Within r2SCAN+rVV10, one triplet O2 molecule in HfSiO4 (amorphous) (at one cell's bottleneck, in a ring of 4 Hf, 2 Si and 6 O atoms, centred 1.99 Å from the nearest atom of the undisturbed glass, closest contact O to O 2.45 Å) (remark: a learned potential made the glass; the search can miss sites where the gas takes an electron or reacts) is found to have a length of the hop over the barrier of 4.5 Å, a largest net move of an atom of the glass in the hop over the barrier of 0.3 Å, a barrier of that single hop from its shallower side (at coarser settings) of 0.47 eV and a barrier of that single hop from its deeper side (at coarser settings) of 0.80 eV.

Within r2SCAN+rVV10, one He atom in amorphous SiO2 of low density (at one cell's bottleneck, in a ring of 9 Si and 9 O atoms, centred 2.69 Å from the nearest atom of the undisturbed glass, closest contact He to O 2.71 Å) (remark: the glass is a bond-switching model) is found to have a length of the hop over the barrier of 4.1 Å, a largest net move of an atom of the glass in the hop over the barrier of 0.0 Å, a barrier of that single hop from its shallower side (at coarser settings) of 0.04 eV and a barrier of that single hop from its deeper side (at coarser settings) of 0.04 eV.

Within r2SCAN+rVV10, one N2 molecule in OSG network (SiCOH) of composition Si27C18O45H54 with 1.5 silicon atoms per CH3 group (at one cell's bottleneck, centred 1.9 Å from the nearest atom of the undisturbed glass, closest contact N to H 2.29 Å) (remark: the glass is a bond-switching model) is found to have a length of the hop over the barrier of 8.6 Å, a largest net move of an atom of the glass in the hop over the barrier of 0.4 Å, a barrier of that single hop from its shallower side (at coarser settings) of 0.69 eV and a barrier of that single hop from its deeper side (at coarser settings) of 0.73 eV.

Within r2SCAN+rVV10, one NO molecule in hydrogenated amorphous silicon carbide (SiC:H) with 42% H (modelled as Si40C44H60) (at one cell's bottleneck, in a ring of 9 Si and 9 C atoms, centred 1.74 Å from the nearest atom of the undisturbed glass, closest contact O to H 1.89 Å) (remark: the glass is a bond-switching model; the search can miss sites where the gas takes an electron or reacts; for the intact gas, which may also react with the glass; the gas is partly an ion, which semilocal DFT favours; the barrier is only a lower bound for its path; a lower path may be missing) is found to have a length of the hop over the barrier of 3.6 Å, a largest net move of an atom of the glass in the hop over the barrier of 0.9 Å, a barrier of that single hop from its shallower side (at coarser settings) of 0.23 eV and a barrier of that single hop from its deeper side (at coarser settings) of 1.41 eV.

Within r2SCAN+rVV10, one Ar atom in CH2-bridged OSG (SiCOH) with CH2 at 25% of the bridging sites (modeled as Si32C16O48H32) (at one cell's bottleneck, centred 1.65 Å from the nearest atom of the undisturbed glass, closest contact Ar to H 2.33 Å) (remark: the glass is a bond-switching model) is found to have a length of the hop over the barrier of 5.6 Å, a largest net move of an atom of the glass in the hop over the barrier of 0.3 Å, a barrier of that single hop from its shallower side (at coarser settings) of 0.27 eV and a barrier of that single hop from its deeper side (at coarser settings) of 0.55 eV.

One N2 molecule in phosphosilicate glass with one P to eight Si (modelled as Si32P4O74) (at one cell's bottleneck, in a ring of 9 Si and 9 O atoms, centred 1.45 Å from the nearest atom of the undisturbed glass, closest contact N to O 2.60 Å) was studied in r2SCAN+rVV10 (remark: the glass is a bond-switching model), where its length of the hop over the barrier equals 3.5 Å, its largest net move of an atom of the glass in the hop over the barrier equals 0.8 Å, its barrier of that single hop from its shallower side (at coarser settings) equals 0.17 eV and its barrier of that single hop from its deeper side (at coarser settings) equals 0.22 eV.

One Kr atom in amorphous Si42C10O64 cell representing H-free SiOC with 9 at.% C (at one cell's bottleneck, in a ring of 9 Si and 9 O atoms, centred 2.46 Å from the nearest atom of the undisturbed glass, closest contact Kr to O 2.66 Å) was studied in r2SCAN+rVV10 (remark: the glass is a bond-switching model), where its length of the hop over the barrier equals 5.5 Å, its largest net move of an atom of the glass in the hop over the barrier equals 0.1 Å, its barrier of that single hop from its shallower side (at coarser settings) equals 0.84 eV and its barrier of that single hop from its deeper side (at coarser settings) equals 1.11 eV.

One N2 molecule in B/P co-doped amorphous silica (3 B and 2 P per 14 Si, Si28B6P4O75 supercell) (at one cell's bottleneck, in a ring of 7 Si, 1 B, 3 P and 11 O atoms, centred 2.39 Å from the nearest atom of the undisturbed glass, closest contact N to O 2.58 Å) was studied in r2SCAN+rVV10 (remark: the glass is a bond-switching model), where its length of the hop over the barrier equals 5.6 Å, its largest net move of an atom of the glass in the hop over the barrier equals 0.5 Å, its barrier of that single hop from its shallower side (at coarser settings) equals 0.34 eV and its barrier of that single hop from its deeper side (at coarser settings) equals 0.53 eV.

Within r2SCAN+rVV10, one He atom in Zr2Al2O7 (amorphous) (at one cell's bottleneck, in a ring of 1 Al, 3 Zr and 4 O atoms, centred 1.63 Å from the nearest atom of the undisturbed glass, closest contact He to O 1.90 Å) (remark: a learned potential made the glass) is found to have a length of the hop over the barrier of 2.5 Å, a largest net move of an atom of the glass in the hop over the barrier of 0.5 Å, a barrier of that single hop from its shallower side (at coarser settings) of 0.45 eV and a barrier of that single hop from its deeper side (at coarser settings) of 0.74 eV.

One Ne atom in amorphous SiCN:H dielectric whose H atomic fraction is 39% (represented by Si36N22C28H54) (at one cell's bottleneck, centred 2.17 Å from the nearest atom of the undisturbed glass, closest contact Ne to H 2.28 Å) was studied in r2SCAN+rVV10 (remark: the glass is a bond-switching model), where its length of the hop over the barrier equals 6.2 Å, its largest net move of an atom of the glass in the hop over the barrier equals 0.0 Å, its barrier of that single hop from its shallower side (at coarser settings) equals 0.11 eV and its barrier of that single hop from its deeper side (at coarser settings) equals 0.12 eV.

Within r2SCAN+rVV10, one HCl molecule in hydrogenated amorphous carbon (a-C:H) with 36% H (modelled as C96H54) (at one cell's bottleneck, in a ring of 25 C atoms, centred 1.47 Å from the nearest atom of the undisturbed glass, closest contact H to H 1.94 Å) (remark: the glass is a bond-switching model; for the intact gas, which may also react with the glass) is found to have a length of the hop over the barrier of 6.5 Å, a largest net move of an atom of the glass in the hop over the barrier of 0.3 Å, a barrier of that single hop from its shallower side (at coarser settings) of 1.57 eV and a barrier of that single hop from its deeper side (at coarser settings) of 2.06 eV.

Within r2SCAN+rVV10, one CH4 molecule in amorphous SiBCN (hydrogen content 8 at.%, cell composition Si28B24N54C8H10) (at one cell's bottleneck, in a ring of 3 Si, 4 B, 1 C and 6 N atoms, centred 1.37 Å from the nearest atom of the undisturbed glass, closest contact H to H 1.90 Å) (remark: the glass is a bond-switching model; for the intact gas, which may also react with the glass) is found to have a length of the hop over the barrier of 4.9 Å, a largest net move of an atom of the glass in the hop over the barrier of 1.3 Å, a barrier of that single hop from its shallower side (at coarser settings) of 0.14 eV and a barrier of that single hop from its deeper side (at coarser settings) of 3.26 eV.